Calculated properties

According to scalar-relativistic ωB97M-V, an isolated pair of neutral La and Ir atoms (lowest electronic state found, classical scattering by the repulsive part of the potential, by centre-of-mass energy) (remark: not checked against measurements) has a cross section for momentum transfer at an energy of 100 eV of 5.36 Å², a cross section for momentum transfer at an energy of 300 eV of 3.72 Å², a cross section for momentum transfer at an energy of 1000 eV of 2.24 Å² and a cross section for momentum transfer at an energy of 3000 eV of 1.27 Å².

According to ωB97M-V//ωB97X-D3(BJ), the gas-phase dissociation Ni(dmap)2⁻ → Ni(dmap) + dmap⁻ (dmap: 1-dimethylamino-2-propoxo) (remark: not checked against measurements) has a ΔE_diss(0 K) of 2.87 eV.

At the HSE06//r²SCAN+rVV10 level, partially F-substituted Si(110):H (one H per top Si atom, 0.8 H nm⁻² exchanged for F) (in-plane supercell area: 1.25 nm2) (remark: r2SCAN+rVV10 missed its lab check on level shifts) shows an Ev of the slab's upper half relative to E_vac of -5.20 eV and an E_CBM − E_vac for the slab's top half of -3.55 eV.

According to LAK, Au3 Ca5 (I4/mcm) (crystal structure from r2SCAN) has a mean Fermi velocity vF of 4.45 ×10⁵ m/s.

According to rev-vdW-DF2//r²SCAN+rVV10, the reaction S(g) → S(surface) on S-adsorbed Ru(0001) (θ = 7.9 S/nm², initially adsorbate-free surface) (in-plane supercell area: 0.76 nm2) (remark: r2SCAN+rVV10 missed its lab check) has a mean energy of reaction for building up this coverage from zero of -5.47 eV.

At the rev-vdW-DF2 level, acetylacetonate release SiH3OC(CH3)(CHC(CH3)(O))* → acac* + SiH3* on mixed Co/Si-terminated CoSi(100) (acac: acetylacetonate) (remark: this method missed its lab check; a lower, chelated state may have been missed; it probably has a faster way to split) shows an activation energy (Ea) relative to the adsorbed reactant state of 1.09 eV.

According to rev-vdW-DF2, adsorbed layer of N atoms on Si-terminated C54-TiSi2(111) (periodic surface cell of 1.36 square nanometres) (remark: not checked against measurements; the surface itself rearranges; lies above a mixture of thinner and denser layers in rev-vdW-DF2) has an average formation energy per adsorbate with respect to N2 gas, 6.6 adsorbates/nm² of -1.25 eV, an average formation energy per adsorbate with respect to N2 gas, 8.8 adsorbates/nm² of -1.20 eV, an average formation energy per adsorbate with respect to N2 gas, 13.2 adsorbates/nm² of -1.19 eV and an average formation energy per adsorbate with respect to N2 gas, 15.4 adsorbates/nm² of -1.17 eV.

According to harmonic transition-state theory on rev-vdW-DF2, the dissociation of adsorbed HBr into adsorbed Br and H on Si-terminated NbSi2(10-12) (remark: this method missed its lab check on barriers; the saddle is mainly another motion than the bond's breaking) has a log10 of the forward rate coefficient in s⁻¹ at 200 °C of 11.6, a log10 of the forward rate coefficient in s⁻¹ at 300 °C of 11.7, a log10 of the forward rate coefficient in s⁻¹ at 400 °C of 11.8, a log10 kb (s⁻¹ per site, unit coverages) at 300 °C of -2.4 and a log10 of the reactive sticking coefficient at 300 °C of -0.7.

At the r2SCAN level, an In atom (neighbours O at 2.11, 2.12, 2.17, 2.20 and 2.26 Å; nearest metal In at 3.10 Å; 5.67 Å from the defect) at an O vacancy (charge +1; the missing O was bonded to 3 In; nearest metals In at 1.9 Å, In at 2.2 Å, In at 2.9 Å, Zn at 3.1 Å and Zn at 3.2 Å) in In-Zn-O in the amorphous phase (In:Zn at. ratio 1:5) (remark: not checked against measurements; a learned potential made the glass; it may ionize in a larger cell; this method's Ga and In couplings were 30 to 70% too small in two measured radicals; the isotropic part lacks core polarization; this form is never the stable one in HSE06) shows an isotropic part of the ¹¹⁵In hyperfine tensor of 35.3 MHz, a smallest-magnitude eigenvalue of the In-115 hyperfine matrix of 35.2 MHz, a principal hyperfine parameter Aii of ¹¹⁵In (second largest in magnitude) of 35.2 MHz and a ¹¹⁵In A-tensor principal value (largest by absolute value) of 35.5 MHz.

At the r2SCAN level, In2O3 (Ia-3) with W on 3.12% of the In sites (9.5×10²⁰ cm⁻³) (periodic array of neutral dopants, site beside 6 O, at the undoped r2SCAN lattice, site symmetry 2) (remark: the same calculation in HSE06 missed its lab check; another form is close in energy, and other methods may prefer it) shows a relative change in optical effective mass due to spin-orbit coupling for the undoped host with rigid bands at the same electron density of 0.0 %.

According to binary-encounter-Bethe (BEB) theory on Hartree-Fock orbitals with an ωB97M-V threshold, gaseous Zn(nPr) (name: propylzinc) (remark: not checked against measurements) has a maximum total electron-impact ionization cross section of 11.5 Å² and an E(σ_max) for electron-impact ionization of 72 eV.

According to ωB97M-V/SMD//B3LYP-D4, the aqueous oxidation of the Si-Si bond of Si(BH3⁻)(SiH3)(OH)-SiH3 (a cluster model of silicon with boron) by HO2⁻ (microsolvated by 3 additional H2O, c(etchant) = 1 mol/L, oxidation in multiple steps) (remark: this method missed its lab check; continuum solvation is poor at so high a charge) has a ΔGRC relative to isolated reactants (T = 25 °C) of 15.4 kJ mol⁻¹, a Gibbs free energy change at 25 °C from the separated reactants to transition state 1 (Si-O bond-forming step) of 37.2 kJ mol⁻¹, a relative Gibbs energy of the intermediate (bond unbroken, 25 °C, separated reactants = 0) of 32.4 kJ mol⁻¹, a Gibbs energy at 25 °C of the 2nd TS (forming bond Si–O, breaking bonds Si–Si and O–O) minus that of the separated reactants of 59.9 kJ mol⁻¹ and a G_rel of the product complex (25 °C, reference: infinitely separated reactants) of -509.5 kJ mol⁻¹.

At the binary-encounter-Bethe (BEB) theory on Hartree-Fock orbitals with an ωB97M-V threshold level, gaseous SiMe(NH2) (name: amido(methyl)silicon) (remark: not checked against measurements) shows a maximum total electron-impact ionization cross section of 9.17 Å² and an E(σ_max) for electron-impact ionization of 66 eV.

At the transition-state theory on HSE06-D3(BJ)//r²SCAN+rVV10 level, MoO2Cl2 adsorbed on a full inhibitor layer of (diethylamino)trimethylsilane (bound by SiMe3(NEt2) + H* → SiC3H9* + C4H11N; 2.8 per nm²), less one molecule per cell, on a-SiO2 slab with 4.1 surface OH per nm² (1.45 nm² periodic slab model) (remark: not checked against measurements; one patch of a glass that a learned potential made; the slab has a lower form; with estimated vibrations) shows a log10 of the molecular desorption rate constant in s⁻¹ at 250 °C of 11.3 and a log10 of the molecular desorption rate constant in s⁻¹ at 400 °C of 12.7.

According to rev-vdW-DF2, W((CH3)3CN)2(N(CH3)2)2 adsorbed on Si-terminated tetragonal WSi2(112) has a shortest W–Si bond length between adsorbate and surface of 3.08 Å, a d_min(W_ads-W_surf) of 3.22 Å, a shortest N–Si bond length between adsorbate and surface of 1.87 Å, a C–C bond distance in the adsorbate of 1.54 Å, a maximum W–N bond distance in the adsorbate of 2.27 Å and a maximum C–N bond distance in the adsorbate of 1.49 Å.

At the ωB97M-V/SMD//B3LYP-D4 level, the aqueous reaction H2O2 + SiH(GeH3)2(SiH3) → H2O + SiH(GeH3)2(OSiH3) (undissociated molecules at 1 mol/L in pure water, no explicit solvent) (remark: checked against only a few measurements) shows a Gibbs free energy of reaction at 25 °C of -481.2 kJ mol⁻¹ and a ΔE_rxn (electronic) of -496.5 kJ mol⁻¹.

At the B3LYP-D4/C-PCM level, the first transition state in the aqueous cleavage of the Si-O bond of Si(OH)-O at a corner of the cage Si4O6, whose other corners bear H (a cluster model of SiO2) by acid hydrolysis with H3O⁺ (3 further explicit waters, etchant at 1 mol/L, associative path; at this point: Si-O forms) shows an internuclear distance of the scissile Si–O bond to the leaving group of 1.665 Å, an imaginary frequency magnitude of 98 cm⁻¹, a forming Si–O bond distance of 2.472 Å and an angle between the forming bond and the leaving-group bond of 81 °.

At the r²SCAN+rVV10 level, vacancy-compensated HfO2:Y (space group Pca21, 12.5 at.% Y on a cation basis, 3.12% of O sites empty, dopants filling neighboring cation planes ⊥ c in turn) (relaxed lattice, Hf28Y4O62 simulation cell) (remark: a more distorted form of the stress-free polar phase is lower) shows a Born effective charge Z* of Y (average) of 3.95 e, a Born effective charge Z* of Hf (average) of 5.14 e and a Born effective charge Z* of O (average) of -2.58 e.

At the r2SCAN level, As_B in boron nitride (F-43m) (charge state q = 0) shows an As self-force constant along the softest principal axis of 26.2 eV/Å², an on-site force constant of As along the intermediate principal axis of 43.2 eV/Å² and an on-site spring constant k_max of arsenic in the direction of greatest stiffness of 43.2 eV/Å².

According to scalar-relativistic r²SCAN, the Ga + Pd system (two neutral atoms in free space) (most stable electronic state found) has an energy of the HOMO with the atoms 0.7 Å apart of -3.80 eV, an energy of the HOMO with the atoms 0.8 Å apart of -4.35 eV, an energy of the HOMO with the atoms 0.9 Å apart of -5.00 eV, an energy of the HOMO with the atoms 1 Å apart of -4.90 eV, an energy of the HOMO with the atoms 1.1 Å apart of -3.65 eV and an energy of the HOMO with the atoms 1.2 Å apart of -3.79 eV.

At the r²SCAN ΔSCF on r²SCAN+rVV10 geometries level, a surface O atom (bonded to Ti; accepting an H bond from N, accepting an H bond from O; 0.2 Å below the adsorbate-free surface's top heavy atom) beside reacted SiMe2(NMe2)2 (turned into C6H19N2Si (with H from the slab, with no bond to the surface)) on hydroxylated anatase TiO2(001) slab with 4.7 terminally bound OH per nm² of surface (coverage = 0.78/nm2) (remark: its lab check passed, but had no case like this; the real surface's full reconstruction is left out; other products may be lower) shows an O 1s BE (vs. E_vac of the adsorbate-free surface, one-point calibration to experiment) of 535.24 eV, an oxygen 1s core-electron binding energy shift (ΔCEBE) from the same level in the substrate of -0.41 eV, an initial-state term of ΔEB(O 1s) relative to the substrate line of -0.73 eV and a final-state (screening) contribution to the O 1s binding energy shift from the substrate line of 0.32 eV.

At the LAK on r²SCAN geometries level, a Zn atom (bonded to 5 O; 3.59 Å from the defect) at an O vacancy holding two H (charge 0; as two H on metals; the missing O was bonded to 1 In, 2 Ga and 1 Zn; nearest metals Zn at 1.9 Å, Ga at 2.0 Å, In at 2.2 Å, Ga at 3.0 Å and Ga at 3.2 Å) in amorphous indium gallium zinc oxide with an atomic ratio of In:Ga:Zn = 1:2:1 (remark: such values missed their lab check; a learned potential made the glass; includes a lasting rearrangement of the glass) shows a ⁶⁷Zn quadrupole coupling C_Q (eQV_zz/h) of -23.3 MHz.

According to optB88-vdW//rev-vdW-DF2, HCl_ads + O_ads -> OH_ads + Cl_ads on Mo3Si(110) (Si-terminated) (remark: not checked against measurements) has a ΔE of reaction with adsorbates at infinite separation of -0.90 eV.

At the RPBE ΔSCF on r²SCAN+rVV10 geometries level, a B atom (in BCl2; bonded to 2 Cl, and to 3 Mo of the surface) of the adsorbed product of the step BCl3 → BCl2* + Cl* on bare Mo(110) (coverage 0.89 per nm²) (remark: its lab check passed, but had no case like this; the product may have lower forms) shows a B 1s BE (vs. EF, one-point calibration to experiment) of 190.04 eV.